Simulation summary

monoclinic Gd2W3O12; DFT-r2SCAN; rms displacement of O along the a axis at 298 K: 0.100 angstrom; square root of the b-axis mean-square displacement of O at 298 K: 0.100 angstrom; rms displacement of O along c at 298 K: 0.103 angstrom
ordered BeSnAs1.5P0.5 [C2, no. 5]; r²SCAN+SOC (remark: The undoped crystal's own electrons and holes change the coefficient by 10 μV/K or more up to 10¹⁸ per cm³ at 900 K, and the second set's often at heavier doping and lower temperature too. Those values hang on the gap, and on giving electrons and holes the same relaxation time. r2SCAN usually makes a gap too narrow. HSE06 gives these bands a gap of 1.26 eV); Seebeck coefficient α (undoped, direction of maximum σ, T = 600 K): -60 uV/K; Seebeck coefficient α (undoped, direction of maximum σ, T = 900 K): -44 uV/K; zero-doping Seebeck coefficient at 600 K in the second most conductive principal direction: -146 uV/K; zero-doping Seebeck coefficient at 900 K in the second most conductive principal direction: -95 uV/K; Seebeck coeff. (intrinsic, 3rd most conductive direction, 600 K): 414 uV/K; Seebeck coeff. (intrinsic, 3rd most conductive direction, 900 K): 318 uV/K
Sr3P3N7 [P2/c, no. 13], at 300 K; DFT-r2SCAN; a-axis lattice thermal conductivity: 5.6 W m⁻¹ K⁻¹; lattice thermal conductivity along the b axis: 2.9 W m⁻¹ K⁻¹; κph ∥ c: 6.7 W m⁻¹ K⁻¹
ZnSe2O5 [Pbcn, no. 60], at 300 K; DFT-r2SCAN; lattice contribution to the thermal conductivity: 2.0 W m⁻¹ K⁻¹; isotopically pure lattice thermal conductivity: 2.0 W m⁻¹ K⁻¹; phonon thermal conductivity κph in grains of size 100 nm: 1.7 W m⁻¹ K⁻¹; phononic thermal diffusivity: 0.83 mm²/s; isochoric volumetric heat capacity: 2.40 MJ/(m³ K); anharmonic phonon line width in % of frequency (heat-capacity-weighted average): 3.5
Bi2MgMnO6 [R3, no. 146], at 300 K; r²SCAN+U; a-axis lattice thermal conductivity: 3.7 W m⁻¹ K⁻¹; lattice thermal conductivity along the b axis: 3.7 W m⁻¹ K⁻¹; κph ∥ c: 3.9 W m⁻¹ K⁻¹
hexagonal Ni3N; DFT-r2SCAN; upper limit of the phonon spectrum: 623 cm-1; mean vibrational frequency: 283 cm-1; Debye temperature from the mean phonon frequency: 543 K; largest gap in the phonon spectrum: 196 cm-1; zero-point energy (ZPE): 52.7 meV/atom; cV(298 K): 0.438 J/(g K)
K2SrP4O12 [I-4, no. 82], at 600 K; DFT-r2SCAN; phonon frequency below which 50% of the heat is carried: 44 cm-1; phonon frequency below which 90% of the heat is carried: 514 cm-1
Na5WO4N [Cmc21]; DFT-r2SCAN; largest longitudinal component of the piezoelectric stress tensor in any direction: 0.26 C/m²; longitudinal d_max: 2.7 pC/N; maximum shear piezoelectric charge constant: 4.6 pC/N; magnitude of dh: 0.2 pC/N; longitudinal g_max: 27.9 mV m/N; maximum k_t²: 0.6 %